Simulation summary

Compound	Case	Theory	Remark	Smallest bond length d(O–H) [angstrom]	d<sub>max</sub>(O–H) [angstrom]	O–Ta bond length [angstrom]	H···A contact length of the donated hydrogen bond (A = Cl) [angstrom]	H···A contact length of the donated hydrogen bond (A = O) [angstrom]
amorphous Ta<sub>2</sub>O<sub>5</sub> surface with OH at an areal density of 4.7 nm⁻²	surface O atom (bonded to 2 H and Ta; donating an H bond to Cl, donating an H bond to O; 1.1 Å below the adsorbate-free surface's top heavy atom) beside reacted SiMe3Cl (split into C3H9Si (on O) and Cl (with no bond to the surface)), coverage 0.79 per nm²	r²SCAN+rVV10	one small patch, and a learned potential made the glass; the surface is metastable, as it has a lower form; other products may be lower	0.99	1.01	2.15	1.96	1.84